Computed values

Crystal, Case, Theory, Remark, Result
an isolated pair of neutral Be and Mn atoms, "lowest electronic state found, spin-unrestricted", scalar-relativistic r2SCAN, -, number of unpaired electrons (n_α − n_β) at r = 0.1 Å 1; number of unpaired electrons (n_α − n_β) at r = 0.125 Å 1; number of unpaired electrons (n_α − n_β) at r = 0.15 Å 1; number of unpaired electrons (n_α − n_β) at r = 0.2 Å 1; number of unpaired electrons (n_α − n_β) at r = 0.25 Å 1; number of unpaired electrons (n_α − n_β) at r = 0.3 Å 1
free pair of neutral xenon and tungsten atoms, "lowest state identified, spin-unrestricted SCF", scalar-relativistic CCSD(T), "less sure, as one determinant describes the pair poorly; unlike r2SCAN's", number of unpaired electrons (n_α − n_β) at r = 2.2 Å 4